- bare Ru(0001), surface Ru atom (bonded to 9 Ru, and to N and Hf of the adsorbate; 0.2 Å above the adsorbate-free surface's top heavy atom; one of 2 alike) beside intact adsorbed Hf(NEtMe)4, coverage 0.63 per nm²: r2SCAN ΔSCF on r2SCAN+rVV10 geometries (remark: its lab check passed, but had no case like this) core-level Ru 3d5/2 binding energy (from the Fermi level, calibrated to one measured line) 279.71 eV, core-level Ru 3d5/2 binding-energy shift (relative to the substrate's own line) -0.28 eV, initial-state part of the Ru 3d5/2 shift (relative to the substrate's own line) -0.30 eV, final-state (screening) part of the Ru 3d5/2 shift (relative to the substrate's own line) 0.02 eV